Simulation summary

triclinic C16H18N2O3S in P-1, #2 by r2SCAN+rVV10 → 2p orbital population per C atom (occupied states) 2.7, occupied C 2p band centre relative to the VBM -4.97 eV, 1s orbital population per H atom (occupied states) 0.7, occupied H 1s band centre relative to the VBM -5.21 eV, 2p orbital population per O atom (occupied states) 4.5, occupied O 2p band centre relative to the VBM -4.02 eV
LiAg3Br4 in I-42m by r2SCAN+rVV10 → 4d orbital population per Ag atom (occupied states) 9.9, occupied Ag 4d band centre relative to the VBM -2.18 eV, 4p orbital population per Br atom (occupied states) 5.6, occupied Br 4p band centre relative to the VBM -2.66 eV
La2FePdO6 in C2/m by r2SCAN+U → 5d orbital population per La atom (occupied states) 1.1, occupied La 5d band centre relative to the VBM -3.96 eV, 4f orbital population per La atom (occupied states) 0.2, occupied La 4f band centre relative to the VBM -3.10 eV, 3d orbital population per Fe atom (occupied states) 5.7, occupied Fe 3d band centre relative to the VBM -6.46 eV
Cu6Hg3Sb4S12 in R3 by r²SCAN → 3d orbital population per Cu atom (occupied states) 9.7, occupied Cu 3d band centre relative to the VBM -2.06 eV, 5d orbital population per Hg atom (occupied states) 10, occupied Hg 5d band centre relative to the VBM -7.52 eV, 5s orbital population per Sb atom (occupied states) 1.8, occupied Sb 5s band centre relative to the VBM -9.53 eV
monoclinic Ba2N2Te in C2/m, #12 by r2SCAN+rVV10 → 5p orbital population per Ba atom (occupied states) 6.0, occupied Ba 5p band centre relative to the VBM -13.45 eV, 2p orbital population per N atom (occupied states) 3.6, occupied N 2p band centre relative to the VBM -5.30 eV, 5s orbital population per Te atom (occupied states) 1.8, occupied Te 5s band centre relative to the VBM -10.15 eV
monoclinic Sr2SnGeSe4 in P2/m, #10 by r2SCAN+rVV10 → 5s orbital population per Sn atom (occupied states) 1.9, occupied Sn 5s band centre relative to the VBM -5.21 eV, 5p orbital population per Sn atom (occupied states) 1.7, 4s orbital population per Ge atom (occupied states) 2.0, occupied Ge 4s band centre relative to the VBM -6.92 eV, 4p orbital population per Ge atom (occupied states) 1.7
hexagonal Sc3IrPd2Al3 in P-62m, #189 by r²SCAN → 3p orbital population per Al atom (occupied states) 2.4, Al 3p-band center vs. E_F (occupied states) -3.12 eV
tetragonal BaMg2InSn in P4/nmm, #129 by r²SCAN → 5p orbital population per Ba atom (occupied states) 6.0, Ba 5p-band center vs. E_F (occupied states) -13.82 eV, 5s orbital population per In atom (occupied states) 1.5, In 5s-band center vs. E_F (occupied states) -5.16 eV, 5p orbital population per In atom (occupied states) 2.8, In 5p-band center vs. E_F (occupied states) -1.83 eV